Calculated properties

transition-state theory on r2SCAN+rVV10 predicts that the reaction Ru(tmm)(CO)3 → Ru(tmm)(CO)2* + CO* (Ru(tmm)(CO)3 = tricarbonyl(trimethylenemethane)ruthenium) at a full inhibitor layer of isopropanol (bound by iPrOH → C3H7O* + ½ H2; 5.0 per nm²) on bare TiN(100) slab (1.78 nm² surface unit cell, gas-phase pressure of 10 Pa) (remark: not checked against measurements; with estimated vibrations) has a Arrhenius activation energy of the reaction from the adsorbed state (250 °C) of 2.30 eV, a log10 of the prefactor of the reaction from the adsorbed state in s⁻¹ (250 °C) of 11.3, a log10 of the rate constant of the reaction from the adsorbed state in s⁻¹ (250 °C) of -10.9, a log10 of the reverse rate constant in s⁻¹ (250 °C) of -0.5 and a log10 of the forward rate per site in s⁻¹, ignoring the reverse reaction (250 °C) of -20.9.

transition-state theory on r2SCAN+rVV10 predicts that the reaction Hf(MeCp)2Me2 → C14H19Hf* + H* (by C-H scission; Hf(MeCp)2Me2 = dimethylbis(methylcyclopentadienyl)hafnium) at a full inhibitor layer of acetic acid (bound by AcOH → C2H3O2* + ½ H2; 7.4 per nm²), less one molecule per cell, on clean (110) surface of tungsten (1.48 nm² surface unit cell, gas-phase pressure of 10 Pa) (remark: not checked against measurements; its electronic state is in doubt; with estimated vibrations) has a Arrhenius activation energy of the reaction from the adsorbed state (250 °C) of 2.24 eV, a log10 of the prefactor of the reaction from the adsorbed state in s⁻¹ (250 °C) of 11.3 and a log10 of the rate constant of the reaction from the adsorbed state in s⁻¹ (250 °C) of -10.3.

transition-state theory on rev-vdW-DF2//r2SCAN+rVV10 predicts that the reaction Ru(PhEt)(Et-chd·H)* + H2 → RuH(PhEt)* + Et-chd·H2 on a-HfO2 with 6.7 OH groups per nm² after chemisorption of Ru(PhEt)(Et-chd) at a surface O-H site to form O-Ru(PhEt)(Et-chd·H)* (1.19 nm² surface unit cell, gas-phase pressure of 10 Pa) (remark: not checked against measurements; a lower path may exist; one patch of a glass that a learned potential made; the precursor's own reaction is doubtful; the saddle may be that of another motion) has a Arrhenius activation energy of the reaction from the adsorbed state (250 °C) of 1.13 eV, a log10 of the rate constant of the reaction from the adsorbed state in s⁻¹ (250 °C) of 1.1 and a log10 of the reaction probability per collision (250 °C) of -12.2.

transition-state theory on optB88-vdW//r2SCAN+rVV10 gives the reaction RuO4 → RuO3* + O* at a full inhibitor layer of isopropanol (bound by iPrOH → C3H7O* + ½ H2; 3.4 per nm²), less one molecule per cell, on clean (111) surface of copper (1.48 nm² surface unit cell, gas-phase pressure of 10 Pa) (remark: not checked against measurements; with estimated vibrations) a Arrhenius activation energy of the reaction from the adsorbed state (250 °C) of 0.69 eV, a log10 of the rate constant of the reaction from the adsorbed state in s⁻¹ (250 °C) of 6.5, a log10 of the reverse rate constant in s⁻¹ (250 °C) of 9.3 and a log10 of the forward rate per site in s⁻¹, ignoring the reverse reaction (250 °C) of 4.3.